Formula & Method & Computed energy band gap [eV] & observed \\
\hline
alpha-Bi₂Se₃ & r2SCAN+rVV10 & 0.6 & band gap 0.27 eV (tetradymite, 298 K) \\